Computed values

* cubic La2O3 [Ia-3], interstitial Si: DFT-HSE06 (remark: this charge state isn't settled) d_min(Si–O), q = +4 1.63 angstrom, d_min(Si–O), q = +3 1.62 angstrom, d_min(Si–O), q = +2 1.69 angstrom, d_min(Si–O), q = 0 1.75 angstrom